An O atom (bonded to 1 In and 3 Ga at 1.91 to 2.16 Å) in amorphous indium gallium oxide with an atomic In:Ga ratio of 1:2 (quenched structure 7, no defects) was studied in LAK on r2SCAN geometries (remark: such values missed their lab check; a learned potential made the glass), where its quadrupole coupling C_Q of ¹⁷O equals -3.30 MHz.

An O atom (bonded to 2 In and 2 Zn; 2.97 Å from the defect) at interstitial H (charge -1; as H on metal; nearest metals Zn at 1.7 Å, In at 2.0 Å, Zn at 2.5 Å, Zn at 3.2 Å and In at 3.3 Å) in amorphous indium zinc oxide with an atomic In:Zn ratio of 5:1 was studied in LAK on r2SCAN geometries (remark: such values missed their lab check; a learned potential made the glass; usually not the lowest form at this charge), where its quadrupole coupling C_Q of ¹⁷O equals 1.00 MHz.

An O atom (bonded to 2 Ga and 1 Zn; 2.65 Å from the defect) at interstitial H (charge -1; as a hydroxyl; nearest metals Zn at 2.2 Å, Zn at 2.5 Å, Ga at 2.5 Å, Ga at 2.7 Å and Ga at 2.7 Å) in amorphous gallium zinc oxide with an atomic Ga:Zn ratio of 2:1 was studied in LAK on r2SCAN geometries (remark: such values missed their lab check; a learned potential made the glass; the structure isn't a minimum in HSE06; metals trap two of the electrons; includes a lasting rearrangement of the glass), where its quadrupole coupling C_Q of ¹⁷O equals 4.12 MHz.

Within HSE06 on r2SCAN geometries, an O atom (bonded to 4 Zn; 3.58 Å from the defect) at interstitial H (charge -1; as a hydroxyl; nearest metals Zn at 2.4 Å, Zn at 2.5 Å, Zn at 2.7 Å, Zn at 2.8 Å and In at 2.8 Å) in amorphous indium zinc oxide with an atomic In:Zn ratio of 1:5 (remark: such values missed their lab check; a learned potential made the glass; it may ionize in a larger cell; metals trap two of the electrons, and in HSE06 such forms are almost never as stable as charge +1; includes a lasting rearrangement of the glass) is found to have a quadrupole coupling C_Q of ¹⁷O of 3.90 MHz.

An O atom (bonded to 3 Ga; 2.83 Å from the defect) at an O vacancy holding one H (charge +1; as H on metal; the missing O was bonded to 3 Ga; nearest metals Ga at 1.9 Å, Ga at 2.0 Å, Ga at 2.1 Å, Ga at 3.0 Å and Ga at 3.5 Å) in amorphous gallium zinc oxide with an atomic Ga:Zn ratio of 5:1 was studied in DFT-r2SCAN (remark: such values missed their lab check; a learned potential made the glass), where its quadrupole coupling C_Q of ¹⁷O equals 4.76 MHz and its field-gradient asymmetry η equals 0.70.

An O atom (neighbours Ga at 1.91 Å (which has 3 O), In at 2.20 Å (6 O), In at 2.25 Å (6 O), In at 2.27 Å (6 O); 2.53 Å from the defect) at an O vacancy with one H 2.0 Å away (charge -1; as H on metal; the missing O was bonded to 3 In and 1 Ga; the metals nearest to the vacant site are Ga at 1.8 Å, In at 1.8 Å, In at 2.2 Å, In at 2.4 Å and Ga at 3.8 Å) in amorphous In-Ga-Zn-O (In:Ga:Zn = 3:2:1) was studied in LAK on r2SCAN geometries (remark: such values missed their lab check; a learned potential made the glass; it may ionize in a larger cell; metals trap two of the electrons, and in HSE06 such forms are almost never as stable as charge +1; the sign means little, as η is near 1), where its quadrupole coupling C_Q of ¹⁷O equals 1.49 MHz and its field-gradient asymmetry η equals 0.96.

Within LAK on r2SCAN geometries, an O atom (bonded to 1 Ga and 2 Zn at 1.83 to 2.00 Å) in amorphous gallium zinc oxide with an atomic Ga:Zn ratio of 1:2 (quenched structure 6, no defects) (remark: such values missed their lab check; a learned potential made the glass) is found to have a quadrupole coupling C_Q of ¹⁷O of 4.49 MHz.

Within r2SCAN with semicore states, an O atom (bonded to 4 In at 2.10 to 2.27 Å) in amorphous In-Zn oxide (In:Zn = 2:1) (defect-free, quenched sample 6) (remark: such values missed their lab check; a learned potential made the glass) is found to have a quadrupole coupling C_Q of ¹⁷O of -1.91 MHz.